Simulation summary

ScGdO$_3$ (Pnma)
functional: PBEsol
static permittivity (at 0 K): 26

Si dangling bond back-bonded to three Si atoms near the SiO$_2$/Si(001) interface (model 3), 0.8 Å into the Si from interface 2, total charge +1, reaction: Si-H + H on an anion → bare Si + H2
functional: r2SCAN
remark: one path at one site in one model; the H2 is bound to the site; the reactants have a lower arrangement; only H's modes are counted; the same calculation in HSE06 missed its lab check
zero-point correction to the forward barrier (with hydrogen): -0.118 eV
zero-point correction to the forward barrier (with deuterium): -0.084 eV
zero-point correction to the reverse barrier (with hydrogen): -0.005 eV
zero-point correction to the reverse barrier (with deuterium): -0.003 eV
zero-point correction to the reaction energy (with hydrogen): -0.114 eV
zero-point correction to the reaction energy (with deuterium): -0.080 eV

gas-phase oxidative addition of SiH$_2$Cl$_2$ to CuI to form Cu(SiH$_2$Cl)ClI
functional: ωB97M-V//ωB97X-D3(BJ)
Eckart tunneling factor at the highest transition state (100 °C, triplet path): 1
Eckart tunneling factor at the highest transition state (200 °C, triplet path): 1
Eckart tunneling factor at the highest transition state (300 °C, triplet path): 1
Eckart tunneling factor at the highest transition state (400 °C, triplet path): 1

monoclinic HfO2 (P21/c), As on O's site, on the O site with 3 Hf neighbours at a mean 2.08 Å, net spin 0 μB at charge +1 and 1 μB at charge 0
functional: r2SCAN
remark: it has rearranged away from the named sites; one charge is never the lowest (negative U); this method missed its lab check
transition level above valence band (+1/0): 2.74 eV
transition level below conduction band (+1/0): 1.85 eV

beta-CuSe, structure optimized with r2SCAN, axes chosen so that c > b > a
functional: LAK + Boltzmann transport with a constant mean free path
remark: not checked against measurements
transverse orbital magnetoresistance Δρ/ρ (averaged over three axes, with field times mean free path at 100 T nm): 0.89 %
transverse orbital magnetoresistance Δρ/ρ (averaged over three axes, with field times mean free path at 1000 T nm): 31 %
longitudinal orbital magnetoresistance Δρ/ρ (averaged over three axes, with field times mean free path at 100 T nm): 0.56 %
longitudinal orbital magnetoresistance Δρ/ρ (averaged over three axes, with field times mean free path at 1000 T nm): 6.8 %

anatase TiO$_2$, substitutional Cu on the Ti site (CuTi), charge 0, spin 3/2, about C2v symmetry, nucleus: O with 2 Ti at 1.88 to 1.96 Å and 1 Cu at 1.96 Å, 1.96 Å from the atom with the most spin, mean of 2 alike
functional: PBEsol on HSE06 geometries
remark: a lower, rearranged state exists
isotropic ¹⁷O hyperfine coupling a: -20.9 MHz
axial ¹⁷O hyperfine coupling b (A∥ = a + 2b): -7.46 MHz
quadrupole coupling eQVzz/h of ¹⁷O: -3.86 MHz
net spin on the atom (in its Voronoi cell): 0.141 electrons

chlorine substituting for sulfur in a free-standing black-phosphorus-like puckered SnS monolayer
functional: rev-vdW-DF2
remark: depends on the cell's size; a carrier spreads over the cell; not checked against measurements
formation energy when neutral (from Cl2 gas and α-S): 0.20 eV

methylated a-SiO$_2$ (SiOCH model) with 2.8 Si-CH$_3$ and 1.4 OH per nm², reaction Ru(chd)(CO)3 → Ru(chd)(CO)2* + CO (Ru(chd)(CO)3 = tricarbonyl(1,3-cyclohexadiene)ruthenium) at a full inhibitor layer of bis(dimethylamino)dimethylsilane (bound by SiMe2(NMe2)2 + H* → SiC4H12N* + C2H7N; 0.7 per nm²), surface cell area 1.45 nm², p = 10 Pa
functional: transition-state theory on ωB97M-V//r2SCAN+rVV10
remark: not checked against measurements; a spectator ligand has slipped on or left its metal; from a constrained structure, not a true saddle; one patch of a glass that a learned potential made; the constraint may raise the top; the slab may have a lower form; the true top may be higher; with estimated vibrations
log10 of the net rate per site in s⁻¹, ignoring competing reactions (150 °C): -19.9
log10 of the net rate per site in s⁻¹, ignoring competing reactions (250 °C): -16.3
log10 of the net rate per site in s⁻¹, ignoring competing reactions (350 °C): -13.9

dissociation of adsorbed CHCH$_2$CCCHCHC into adsorbed CHCHCCCHCHC and H on Ir(211)
functional: rev-vdW-DF2
remark: this method missed its lab check
activation barrier from the adsorbed reactant: 0.79 eV

Cu3Au-type Ir$_3$Sc
functional: LAK
remark: not checked against measurements
Fermi surface area summed over both spins: 48.3 Å⁻²
mean Fermi velocity: 5.27 ×10⁵ m/s
density of states at the Fermi level: 1.16 states/(eV atom)

AlMe2Cl adsorbed on Si(110) with one H on each top Si atom, molecular adsorbate, areal density 0.80 nm⁻²
functional: CCSD(T)-corrected RPA+rSE//r2SCAN+rVV10
remark: not checked against measurements; counts from the monomer, though the vapour can be largely dimers
adsorption energy (negative if bound): -0.45 eV

Ni$_{12}$SrB$_6$ (R-3m), r2SCAN-relaxed structure
functional: r2SCAN
mean Fermi velocity: 3.07 ×10⁵ m/s

fourth transition state in the aqueous cleavage of the Sn-O bond of Sn(OH)3-OSn(OH)3 (a cluster model of SnO2) by HF2⁻, 1 further explicit water, etchant at 1 mol/L, a path on which the metal first binds the new group; at this point: Sn-O breaks
functional: B3LYP-D4/C-PCM
Sn-O distance (bond to the leaving group): 3.257 Å
magnitude of the imaginary frequency: 60 cm-1

the gas-phase ligand exchange TaCl5 + SiH2Cl2 → TaHCl4 + SiHCl3
functional: PBE0-D3(BJ)//ωB97X-D3(BJ)
remark: not checked against measurements
activation enthalpy at 298 K (from separated reactants, singlet path): 57.3 kJ/mol

bare Mo(110), ordered monolayer of the sulfonic acid C8H18O3S (R-SO3H → RSO3* + ½ H2, R = octyl), 4.77 molecules per nm², 1 per cell
functional: BEEF-vdW on rev-vdW-DF2 geometries
remark: not checked against measurements
reaction energy per molecule (from the uncoated surface and the gas, negative if favourable): -2.57 eV
work function of the uncoated surface: 4.79 eV

EtOH adsorbed on bare TiN(111), ending in Ti, coverage 1.08 per nm², intact
functional: r2SCAN+rVV10
remark: this method missed its lab check; the slab's magnetism is unchecked; the slab's magnetism is probably much exaggerated; at best metastable, as a reacted form is lower in r2SCAN+rVV10
adsorption energy (negative if bound): -1.17 eV

uncovered (111) face of CoSi$_2$ with a terminal silicon–cobalt–silicon trilayer, C atom (bonded to 3 H and C; one of 4 alike) of intact adsorbed Zr(NEtMe)4, coverage = 0.91/nm2
functional: r2SCAN ΔSCF on r2SCAN+rVV10 geometries
remark: its lab check passed, but had no case like this
core-level C 1s binding energy (from the Fermi level, calibrated to one measured line): 285.06 eV

amorphous Ga-Zn oxide (Ga:Zn = 1:2), Zn atom (bonded to 4 O; 3.86 Å from the defect) at an O vacancy holding one H (charge -1; as H on metal; the missing O was bonded to 2 Ga and 1 Zn; nearest metals Ga at 1.6 Å, Ga at 1.7 Å, Zn at 2.1 Å, Zn at 2.6 Å and Zn at 3.5 Å)
functional: LAK on r2SCAN geometries
remark: such values missed their lab check; a learned potential made the glass; metals trap two of the electrons, and in HSE06 such forms are almost never as stable as charge +1
quadrupole coupling C_Q of ⁶⁷Zn: 14.0 MHz

two-atom system of uncharged K and As in free space, lowest state found, impact parameter b = 0, vs. E$_{cm}$
functional: scalar-relativistic LDA
remark: not checked against measurements
distance of closest approach (at 1000 eV): 0.526 Å
distance of closest approach (at 3000 eV): 0.3552 Å

NiSi (201) surface (Pnma), outer planes as cut: Ni/Si/Si/Ni at depths of 0.0/0.4/0.6/1.0 Å, axes: 5.2 × 3.4 × 5.6 Å
functional: optB88-vdW//rev-vdW-DF2
remark: not checked against measurements
work function: 5.0 eV
measured: NiSi (Pnma): work function 4.82 eV

Ga-doped wurtzite ZnO with Ga on 4.17% of cation sites and charge-compensating vacancies on 2.08% of cation sites, fully relaxed, single Zn$_{45}$Ga$_2$O$_{48}$ SQS
functional: r2SCAN+rVV10
remark: not checked against measurements
static permittivity perpendicular to c (at fixed strain): 8.74
static permittivity along c (at fixed strain): 10.14

a-InGaZnO$_4$ functionalized with OH at 6.9 groups/nm², surface O atom (bonded to 2 Zn, and to Ti of the adsorbate; 0.3 Å below the adsorbate-free surface's top heavy atom) beside intact adsorbed TiCl4, coverage = 0.86/nm2
functional: PBEsol ΔSCF on r2SCAN+rVV10 geometries
remark: its lab check passed, but had no case like this; one small patch, and a learned potential made the glass; the surface is metastable, as it has a lower form; a bond of the surface opens
core-level O 1s binding energy (from the vacuum level of the adsorbate-free surface, calibrated to one measured line): 535.85 eV
core-level O 1s binding-energy shift (relative to the substrate's own line): 1.21 eV

aqueous-phase reaction of H$_3$PO$_4$ with Ge(OH)$_2$(GeH$_3$)$_2$ to form P(O)(OH)$_2$(OGe(OH)$_2$(GeH$_3$)) and GeH$_4$, non-ionized species at 1 mol·L⁻¹ in pure water, solvent not modeled explicitly
functional: ωB97M-V/SMD//B3LYP-D4
remark: checked against only a few measurements
Gibbs energy of reaction at 25 °C: -34.8 kJ/mol
electronic energy of reaction: -38.6 kJ/mol

the gas-phase dissociative ionization e⁻ + BBr3(SMe2) → BBr2(SMe2) + Br⁺ + 2 e⁻
functional: B2GP-PLYP-D3(BJ)//ωB97X-D3(BJ)
remark: not checked against measurements
thermochemical threshold energy at 0 K: 15.60 eV

amorphous Ga$_2$O$_3$, O atom (of a hydroxyl; neighbours Ga at 1.85 Å (which has 4 O), Ga at 1.94 Å (5 O); H at 0.969 Å; 0.97 Å from the defect) at interstitial H (charge -1; as a hydroxyl; nearest metals Ga at 2.4 Å, Ga at 2.4 Å, Ga at 2.8 Å, Ga at 3.0 Å and Ga at 3.3 Å)
functional: HSE06 on r2SCAN geometries
remark: such values missed their lab check; a learned potential made the glass; metals trap two of the electrons, and in HSE06 such forms are almost never as stable as charge +1; includes a lasting rearrangement of the glass; the sign means little, as η is near 1
quadrupole coupling C_Q of ¹⁷O: -7.04 MHz
field-gradient asymmetry η: 0.96

bare W(110) surface, HfI4 adsorbed on a full inhibitor layer of 3-hexyne (bound by hexyne → C6H9* + ½ H2; 3.4 per nm²), less one molecule per cell,, in-plane cell area 1.48 nm²
functional: r2SCAN+rVV10
shortest distance from the molecule's I to the surface's W: 3.07 Å
height of the precursor's Hf above the undisturbed layer's top heavy atom: 1.3 Å
net Bader charge of the adsorbed molecule: -0.10 e

gas-phase reaction AlMe2(nPr) → AlMe2 + nPr
functional: a collision-limit estimate on CCSD(T)//PBE0-D3(BJ)
remark: not checked against measurements
log10 of an upper bound on the high-pressure rate constant in s⁻¹ (200 °C): -16.9
log10 of an upper bound on the high-pressure rate constant in s⁻¹ (300 °C): -10.6
log10 of an upper bound on the high-pressure rate constant in s⁻¹ (400 °C): -6.1

gaseous Ni(CO)2(PH3), name: dicarbonyl(phosphine)nickel
functional: ωB97M-V//ωB97X-D3(BJ)
change in the cation's energy on relaxing from the neutral's geometry: -0.64 eV
change in the anion's energy on relaxing from the neutral's geometry: -0.16 eV

the gas-phase dissociative ionization e⁻ + Me2NNH2 → (CH3)2NNH⁺ + H + 2 e⁻, parent molecule: 1,1-dimethylhydrazine
functional: CCSD(T)//ωB97X-D3(BJ)
thermochemical threshold energy at 0 K: 9.86 eV

LiCu2Si (Fm-3m)
functional: RPBE
remark: not checked against measurements
electron-phonon coupling constant λ: 0.293
transport electron-phonon coupling constant λ_tr: 0.305
logarithmic average phonon energy ω_log: 17.9 meV

a shorted capacitor of tetragonal (P4mm) BaTiO3 (001) between Pt(001) electrodes, 17 cation planes thick, ending in BaO, at -2% biaxial strain, fcc Pt strained to fit the film, abrupt single-domain model
functional: PBEsol with a finer k-mesh on r2SCAN+rVV10 geometries
remark: the same calculation in HSE06 missed its lab check; a band edge may be pinned at the Fermi level
electron barrier (interface that the polarization points away from): 0.30 eV
electron barrier (interface that the polarization points toward): 0.76 eV
hole barrier (interface that the polarization points away from): 1.58 eV
hole barrier (interface that the polarization points toward): 1.11 eV

TiCl$_3$ + NC$_4$H$_8$ dissociation channel of the isolated TiCl$_3$(NC$_4$H$_8$) molecule, ligand: pyrrolidino
functional: ωB97M-V//ωB97X-D3(BJ)
remark: not checked against measurements
bond dissociation energy at 0 K: 2.90 eV